Simulation summary

Ga2Al2PBi3 (Amm2, no. 38) | DFT (PBEsol) (remark: without LO-TO splitting) | maximum zone-center phonon frequency (no LO-TO splitting) 363 cm^-1
ordered In0.8Ga0.2P0.4Sb0.6 (R3m, no. 160), +2.4% biaxial strain in the (0001) plane | DFT (PBEsol) | E_strain 10.70 meV atom⁻¹ | direction-averaged in-plane stress σ_ip (positive for tension) 2.321 GPa
Hf3TaN4 (P-6m2, no. 187) | HSE06 hybrid DFT | calculated E_g 0.00 eV
TiTaGaC (P-3m1, no. 164) | DFT-LDA | density of states within about 0.2 eV of the Fermi energy 0.288 states/eV per atom
Ti2PdCu (P4/mmm, no. 123) | DFT (PBEsol) | formation enthalpy -0.28 eV atom⁻¹
Zr2NbC (P-6m2, no. 187) | DFT-LDA | density of states within about 0.2 eV of the Fermi energy 1.040 states/eV per atom
ordered In0.6Al0.4As (I-4m2, no. 119), on the lattice of In3Al2P5 | HSE06 hybrid DFT | calculated E_g 1.66 eV
CuIn2Cl4 (C2/m, no. 12) | HSE06 hybrid DFT | density of states within about 0.2 eV of the Fermi energy 0.264 states/eV per atom
LuScCu2O2Se2 (P4mm, no. 99) | PBEsol+U+D3(BJ)-ATM | bulk modulus K 106 GPa
wurtzite-derived Zn2PN3 | r²SCAN+D4 | formation enthalpy -0.61 eV atom⁻¹
chalcopyrite LiGaSe2 | r²SCAN+D3(BJ)-ATM | formation enthalpy -1.06 eV atom⁻¹
ordered GaSb0.5P0.5 (I-42d, no. 122) | HSE06 hybrid DFT | calculated minimum direct band gap 1.566 eV